Simulation summary

Cd (space group R-3m) by GGA-PBE => theoretical density 7.896 g/cm3, ⟨d_NN⟩ 3.032 Å, length of lattice vector c 3.476 Å, mean Cd-site bond distance (CN = 6) 3.032 Å [observed: Cd (hexagonal, P63/mmc): density = 8.6 g/cm³]